{"formula": "Ni₂MnGa", "sg": "I4/mmm, #139", "case": "(100) facet, 7.5 Å thick layer", "xc": "vdW-DF-C09", "work function [eV]": 4.35}